Al3 Mn1 Ni1 Pt1 Zr3 (P-6) was studied in MACE-MPA-0 (machine-learned potential) (remark: without LO-TO splitting), where its top zone-centre optical mode equals 283 cm-1.
Ag1 Ti1 (Pm-3m) (on the lattice of TiRu) was studied in r2SCAN-L (remark: doubtful), where its magnetization M equals 0.5 Bohr magnetons per atom.
Within RS-DDH, O (C2/m) (at 3 GPa) is found to have a calculated bandgap energy of 2.1 eV.
Within BLYP, Cs1 Li1 O4 Os1 (I-4) is found to have a bulk modulus B of 15 GPa.
Within DFT (r2SCAN), Co2Ag2Ir3 (Cm) (-1.6% biaxial strain in the (001) plane) is found to have a magnetization M of 0.8 Bohr magnetons per atom.
S1 Sb4 Se5 (C2/m) was studied in DFT (r2SCAN), where its V/N equals 29 Å³ per atom.
C<sub>8</sub>H<sub>12</sub>N<sub>4</sub> (P-1) (+2.4% uniaxial strain along [001]) was studied in r2SCAN+D3(BJ) (remark: doubtful), where its hole effective mass (harmonic mean over directions) equals 7.978 m_0.
Cs4 Cu1 Rb1 Sb2 (R-3m) was studied in DFT (PBEsol), where its effective mass of electrons equals 0.20 m_0.
Mo3 Ru2 V4 (P-3m1) was studied in DFT (r2SCAN), where its calculated bandgap energy equals 0.0 eV.
Within r2SCAN+SOC, Ba2MgUO6 (Fm-3m) (+2% biaxial strain in the (111) plane) is found to have a V/N of 15 Å³ per atom.
Within vdW-DF-cx, Co7 Pd1 (P-6m2) is found to have a calculated bandgap energy of 0.0 eV.
Re2 S3 Te5 Ti2 (P3m1) was studied in r2SCAN+rVV10, where its volumetric mass density equals 7.097 g/cm³, its mean nearest-neighbour distance equals 2.577 Å, its cell length a equals 3.523 Å, its c-axis length equals 26.17 Å and its average distance from the Re site to its 6 nearest neighbors equals 2.557 Å.